Computed values

| Compound | Symmetry | Functional | Computed bandgap [eV] |
|---|---|---|---|
| La2SbTe3 | P4/nmm, #129 | r2SCAN | 0.00 |